With r2SCAN, we obtain for Co2 N3 W1 in Imm2 a largest atomic magnetic moment of 1.87 Bohr magnetons, a saturation magnetization of 0.00 T, an abs((N_↑ − N_↓)/(N_↑ + N_↓)) at EF of 0.00 % and a FM stabilisation energy against the most favourable competing order of -53 meV per magnetic atom.
Calculations on Cl8 Ge1 H8 S8 Zn7 in P1 with HSE06 yield a calculated minimum direct band gap of 4.52 eV and a calculated electronic band gap Eg with SOC included of 4.43 eV.
Calculations on LiY4AlSi2 in C2/m with r2SCAN yield a largest atomic magnetic moment of 0.05 Bohr magnetons, a saturation magnetization of 0.00 T, an abs((N_↑ − N_↓)/(N_↑ + N_↓)) at EF of 0.00 % and a FM stabilisation energy against the most favourable competing order of -13 meV per magnetic atom.
Calculations on a (0001) slab of Ag1 O6 Ta1 Te1 in P312 with r2SCAN yield a surface energy γ of 0.31 J/m².
With r2SCAN, we obtain for Y2MgGeO6 in R3 a bulk modulus B0 of 127 GPa.
Calculations on the (11-20) surface of InAlO3 in R3c with r2SCAN yield a surface energy γ of 1.52 J/m².
With band alignment (HSE06, as a correction to r²SCAN), we obtain for the (010) surface of La2MgHfO6 in P21/c (against: GaAs) (remark: about 1.1 eV less on a face of like energy) a HSE06 valence band offset (hole barrier) from GaAs of 1.70 eV and a minimum carrier injection barrier from GaAs at the lowest-energy surface in HSE06 of 1.70 eV.
With optB86b-vdW, we obtain for TaNbTe2S2 in P-3m1 an average volume per atom of 22.6 Å^3/atom.